First-principles data

Within PBEsol, smithsonite (ZnCO3) (+3% biaxial strain in the (10-10) plane) is found to have an electron effective mass of 0.67 m_e.